Computed values

formula  symmetry  method  net magnetization [μB per atom]
orthorhombic Sr3ZrF10  Cmcm, orthorhombic  r²SCAN  0.00
Mn5GeB2  I4/mcm  revTPSS  1.07